hydroxylated cubic bixbyite In$_2$O$_3$(111) (3.4 bridging OH/nm²), N atom (in NH2; bonded to 2 H, and to 2 In of the surface) of the adsorbed product of the step OH* + NH3 → NH2* + H2O, surface coverage 0.56 nm⁻²
functional: PBEsol ΔSCF on r²SCAN+rVV10 geometries
remark: the product may have lower forms
E$_B$(N 1s) (adsorbate-free surface E$_{vac}$ = 0, calibrated to one experimental line): 402.40 eV

orthorhombic Hf0.5Zr0.5O2(100) on amorphous SiO2, Zr atom (bonded to 6 O at 2.07 to 2.59 Å; 2.0 Å from the defect's centre; 6.1 Å into the orthorhombic Hf0.5Zr0.5O2 from the interface) at an O vacancy (charge -2; 4.5 Å into the orthorhombic Hf0.5Zr0.5O2 from the interface) in a stack
functional: HSE06 ΔSCF
remark: atoms' shifts narrowly missed their lab check; one small model of the interface; the alloy is an ordered stand-in
Zr 3d binding-energy shift relative to the defect-free orthorhombic Hf$_{0.5}$Zr$_{0.5}$O$_2$ mean line: -2.56 eV

gaseous carbonyl fluoride (COF2), O atom (bonded to C), gas phase, single molecule
functional: CCSD(T) with a fixed core hole on r²SCAN+rVV10 geometries
E$_B$(O 1s) − E$_B$(O 1s of O bonded to 2 H in gas-phase H$_2$O): 0.81 eV

H at the Σ5 (210)[001] symmetric tilt grain boundary in fcc Au, most stable interstitial site, one solute atom per 0.76 nm²
functional: r2SCAN meta-GGA
remark: this method missed its lab check
solute trapping energy relative to an interstitial site in bulk Au, negative if trapped: -0.38 eV

*CH$_2$NH$_2$ → *CHNH$_2$ + *H over Pt(111)
functional: harmonic transition-state theory on RPBE//rev-vdW-DF2
lg(k$_{fwd}$/s⁻¹) at 200 °C: 3.6
lg(k$_{fwd}$/s⁻¹) at 300 °C: 5.2
lg(k$_{fwd}$/s⁻¹) at 400 °C: 6.4
log10 k$_b$ (s⁻¹ per site, unit coverages) at 300 °C: 5.7

the aqueous cleavage of the Ga-O bond of GaF2(H2O)-OGa(OH)2(H2O) (a cluster model of Ga2O3) by HF, 3 further explicit waters, etchant at 1 mol/L, a path on which the metal first binds the new group
functional: r²SCAN-D4/SMD//B3LYP-D4
remark: this method missed its lab check; the metal has fewer neighbors than in many solids, so may react far more easily than its film; the metal may hold too few waters; ωB97M-V's barriers on metals are below measured ones; forms with a further bridge, which can be much lower, were left out
Gibbs free energy barrier at 25 °C (largest rise from the reactants or any preceding minimum): 41.6 kJ/mol
per-bond log10 TST rate (rate in s⁻¹) for 1 M etchant at T = 25 °C: 5.5

clean monoclinic HfO$_2$($\bar{1}$11) slab, N atom (bonded to 2 C and Hf, and to Hf of the surface; N-C 1.47 Å, N-Hf 2.28 Å, N-surface Hf 2.29 Å) of intact adsorbed HfCp(NMe2)3, surface coverage 0.76 nm⁻²
functional: HSE06 ΔSCF on r²SCAN+rVV10 geometries
remark: not checked against measurements
nitrogen 1s core-electron binding-energy shift relative to N bonded to 2 C and Hf in gaseous HfCp(NMe2)3, averaged over 3 such atoms: 0.13 eV

clean Si(001)-2×1, with its top layer of P, neutral Sb atom on Si's site, 2.36 nm² cell
functional: r²SCAN+rVV10
remark: a carrier lies partly on the slab's underside
change in the cell's outward dipole (with Sb in the second atomic layer, from the slab with Sb in the ninth atomic layer): 0.12 e Å
change in the cell's outward dipole (with Sb in the third atomic layer (between the dimer rows), from the slab with Sb in the ninth atomic layer): 0.13 e Å
change in the cell's outward dipole (with Sb in the fourth atomic layer (under a dimer row), from the slab with Sb in the ninth atomic layer): 0.08 e Å

β-Ga$_2$O$_3$(010) slab with a fluorinated surface holding 11.6 F per nm², ligand transfer F* + PCl3 → Cl* + PFCl2, which hands Cl to a top Ga atom (originally bonded to 3 F and 2 O), in-plane supercell area: 1.37 nm2
functional: r²SCAN+rVV10
remark: the surface is metastable, as it has a lower form
product-state length of the new Cl-Ga bond: 2.33 Å

clean β-Si$_3$N$_4$(0001) slab, C atom (in C12H9Co2O6; bonded to O and Co, and to N of the surface; one of 2 alike) of reacted dicobalt hexacarbonyl tert-butylacetylene (split into C12H9Co2O6 (on N and Si) and H (on N)), surface coverage 0.67 nm⁻²
functional: r²SCAN on r²SCAN+rVV10 geometries
remark: the surface is metastable, as it has a lower form; other products may be lower
ground-state q$_{Bader}$(C): 1.03 e
initial-state ΔBE(C 1s) range across like atoms (max − min): 0.10 eV

gas-phase oxygen transfer Cu(hfac) + N2O → CuO(hfac) + N2, hfac: hexafluoroacetylacetonate
functional: transition-state theory with Eckart tunneling on r²SCAN-D4//ωB97X-D3(BJ)
remark: the same calculation in ωB97M-V missed its lab check on rates; spin-contaminated; part of the path wasn't followed, so the barrier may be higher; needs a change of spin, so may be far slower; a far lower saddle may exist
common logarithm of the limiting high-pressure second-order rate constant in cm³/(molecule·s) at 100 °C via the singlet pathway: -17.7
common logarithm of the limiting high-pressure second-order rate constant in cm³/(molecule·s) at 200 °C via the singlet pathway: -16.6
common logarithm of the limiting high-pressure second-order rate constant in cm³/(molecule·s) at 300 °C via the singlet pathway: -15.9
common logarithm of the limiting high-pressure second-order rate constant in cm³/(molecule·s) at 400 °C via the singlet pathway: -15.4

Ir(111)-(2×2) with 0.25 ML of O in fcc sites, surface Ir atom (bonded to 9 Ir, and to O of the adsorbate; 1.2 Å below the adsorbate-free surface's top heavy atom) beside intact adsorbed MoOCl4, surface coverage 0.98 nm⁻²
functional: PBEsol ΔSCF on r²SCAN+rVV10 geometries
remark: its lab check passed, but had no case like this; at best metastable, as a reacted form is lower
Ir 4f7/2 core-level binding energy (CLBE, Fermi-level reference, aligned to one measured peak): 60.47 eV
E$_B$(Ir 4f7/2) − E$_B$(substrate Ir 4f7/2): -0.33 eV